Computed values

- α-cristobalite SiO2(101) with 4.9 single silanols per nm², band of the Si-O stretch of OH bonded to Hf and Si (mixed with the torsion of OH bonded to Si; 2 modes per cell) at the reacting site before the step Hf-O-H* + HfCl4 → Hf-O-HfCl3* + HCl (earlier: HfCl4 binds at O-H and loses Cl as HCl, then H2O replaces the grafted group's Cl with OH, releasing HCl (three times)), 1.6 nm² cell: r²SCAN+rVV10 mean length of the stretching bonds 1.668 Å, Cartesian force constant between the bond's two atoms (along the bond) 19.9 eV/Å², share of the named motion in the band 47 %
- Si(100)-(2×1), with one H on each dimer atom, band of the C-C stretch of CH3 bonded to C (mixed with the N-C stretch of CH2 bonded to C and N; Si-N stretch of N bonded to two C and Si; the lower in wavenumber of 2 such; one mode per cell) at the reacting site after the step Si-H* + Hf(NEtMe)4 → Si-NEtMe* + HfH(NEtMe)3, 1.2 nm² cell: r²SCAN+rVV10 (remark: the product may have lower forms) mean length of the stretching bonds 1.521 Å, Cartesian force constant between the bond's two atoms (along the bond) 18.2 eV/Å², share of the named motion in the band 32 %